{"compound": "CaF6Pd", "space_group": "Fm-3m, No. 225", "system": "+1% biaxial strain in the (111) plane", "method": "LC-ωPBE", "calculated bandgap energy [eV]": 10.18}
{"compound": "CoNi7", "space_group": "Fm-3m, No. 225", "method": "PET-OMat-S (machine-learned potential)", "bulk modulus K [GPa]": 195}
{"compound": "C3Ca3Se", "space_group": "Cmmm, No. 65", "system": "+1.5% uniaxial strain along [010]", "method": "r2SCAN", "average volume per atom [A^3/atom]": 21.3}
{"compound": "Na2O6OsSr", "space_group": "Fm-3m, No. 225", "method": "vdW-DF3-opt2", "calculated smallest valence-to-conduction band gap at the same k-point [eV]": 0.876}
{"compound": "Ga2SeS", "space_group": "Pmn21", "method": "r2SCAN", "min. optical phonon freq. at Γ (imag. as negative) [cm⁻¹]": 58.58, "lattice thermal conductivity (κxx + κyy + κzz)/3 at room temperature [W/m-K]": 7.576, "lattice thermal conductivity (κxx + κyy + κzz)/3 at room temperature with one isotope per element [W/m-K]": 7.685}
{"compound": "AgNiTi4", "space_group": "P4/mmm, No. 123", "system": "on the lattice of Ti4NiCu", "method": "r2SCAN", "calculated bandgap energy [eV]": 0.00}
{"compound": "In2PbGeTe2", "space_group": "Cm", "system": "+3% biaxial strain in the (001) plane", "method": "r²SCAN+rVV10", "average volume per atom [A^3/atom]": 35.8}
{"compound": "InAlP2", "space_group": "R3m", "system": "+1% biaxial strain in the (11-20) plane", "method": "PBEsol", "average volume per atom [A^3/atom]": 23.1}